First-principles data

PET-MAD-S 1.6 (machine-learned potential) run on Al2AsB2P3 (space group No. 156) finished: shear modulus (Hill average) = 67.67 GPa, Young's modulus (Hill average) = 166.3 GPa, elastic constant C11 = 181.4 GPa, elastic constant C12 = 45.26 GPa, elastic constant C13 = 49.09 GPa, elastic constant C33 = 289.5 GPa
PET-OMat-S (machine-learned potential) run on RhRuTi4 (space group No. 123) finished: shear modulus (Hill average) = 74.92 GPa, Young's modulus (Hill average) = 193.8 GPa, elastic constant C11 = 263.4 GPa, elastic constant C12 = 108.8 GPa, elastic constant C13 = 105.6 GPa, elastic constant C33 = 243.2 GPa